Computed values

compound	case	functional	remark	result
amorphous In-Ga-O with In:Ga = 1:2	O atom (of a hydroxyl; neighbours Ga at 1.90 Å (which has 4 O), Ga at 1.94 Å (4 O); H at 0.979 Å; 0.98 Å from the defect) at interstitial H (charge +1; as a hydroxyl; nearest metals Ga at 2.4 Å, Ga at 2.4 Å, Ga at 3.0 Å, Ga at 3.1 Å and In at 3.4 Å)	r2SCAN with a full core hole	such values missed their lab check; a learned potential made the glass	O K-edge XANES onset shift (same atom, with defect minus without) 2.78 eV; O K-edge absorption centroid shift relative to the same atom without the defect 0.86 eV
atomic O on Cp-precovered Ir(111) (1.2 Cp/nm²)	1.61 nm² cell	optB88-vdW//rev-vdW-DF2	the same calculation in rev-vdW-DF2 missed its lab check on clean surfaces; the clean surface's cell may differ in width	change in adsorption energy relative to the clean surface (positive = weaker binding) 0.03 eV